Calculated properties

With DFT-r2SCAN, we obtain for monoclinic BaIr2Sn2 (P21/c) a density of 9.85 g/cm³, a cohesive energy of 5.04 eV/atom and a states at Fermi level of 0.417 per eV per atom.
Calculations on K2RuOsO6 (R3) with r2SCAN+rVV10 yield a density of 5.34 g/cm³, an energy above competing phases of 53 meV/atom and a cohesive energy of 4.86 eV/atom.
Calculations on tetragonal Sc2MgAl5 (P4/mmm) with r2SCAN+rVV10 yield a net magnetic moment of 0.0 μB per atom.
Calculations on cubic Ca3LaO4 (Pm-3m) with DFT-r2SCAN yield a contrast of the reflectance between polarisations at 633 nm of 0 points, a mean ε2 of the transitions between bands from 800 to 2500 nm of 1.4, a mean absorption of a small sphere in water from 700 to 1350 nm of 51.0 μm² per μm³ and a mean absorption of a small sphere in water from 400 to 700 nm of 6.5 μm² per μm³.
Calculations on rhombohedral SiS2F12 (R-3) with HSE06+D3 yield a calculated band gap of 7.3 eV.
With DFT-r2SCAN, we obtain for orthorhombic LiB4 (Immm) a ratio of the second-greatest to the greatest of the three principal plasma energies of 0.55, a share of sunlight that a flat surface absorbs of 32 %, a transmittance of daylight through a film 10 nm thick of 38 %, a plasmonic quality −ε1/ε2 at 350 nm of 0.24, a reflectance at 350 nm of 45 % and a contrast of the reflectance between polarisations at 350 nm of 77 points.
With DFT-HSE06, we obtain for monoclinic ZrNF (P21/m) a complexity factor of the holes in HSE06 of 2.1, a hole mass in HSE06, in the lightest direction of 0.35 mₑ, a hole mass in HSE06, in the heaviest direction of 5.63 mₑ, a least vertical distance from the holes' band to the next, near its edge, in HSE06 of 1.23 eV, an assured complexity factor of the holes in HSE06 of 2.1 and an assured density-of-states mass of the holes in HSE06 of 1.23 mₑ.
Calculations on cubic NH4Cl (P-43m) with r2SCAN, with a whole hole yield a cross-section at the first peak of the N K edge with a whole hole of 7.922 Mb, a first peak of the N K edge with a whole hole of 405.8 eV, a first inflection of the N K edge with a whole hole of 405.3 eV and a tallest peak of the N K edge with a whole hole of 405.8 eV.
With DFT-r2SCAN, we obtain for HfVMo (Imma) a bulk modulus of 184 GPa.
With r2SCAN+U, we obtain for wakefieldite (CeVO4) a net magnetic moment of 0.0 μB per atom.
Calculations on orthorhombic KMgBr3 (Pnma) with DFT-HSE06 yield a calculated least direct gap of 4.81 eV.
With Meep, on r2SCAN, we obtain for tetragonal Ta2WAu3 (P4/mmm) a wire-grid extinction ratio at 365 nm of 38.0 dB and a wire-grid transmittance at 365 nm of 64 %.
Calculations on wurtzite ZnS (P63mc) (gap: G0W0, wavelength: 193, thickness: 500) with DFT-r2SCAN yield a calculated Kane energy of the transition across the least direct gap of 7.01 eV.
With DFT-r2SCAN, we obtain for Mg2HgCdZn2As4 (I41cd) a bulk modulus of 52 GPa.
With DFT-r2SCAN, we obtain for the (331) cubic NiSi2 surface (Fm-3m) (spin-restricted) a surface energy of 1.2 J/m².
With phonons at Γ and the response to a field (r2SCAN), we obtain for tetragonal Ag2CdGeS4 (P-42m) (temperature: 900, bands: hse06, carriers: holes, doping: 19) a static permittivity, as AMSET was given it of 9.4 and a polar phonon's effective energy of 32 meV.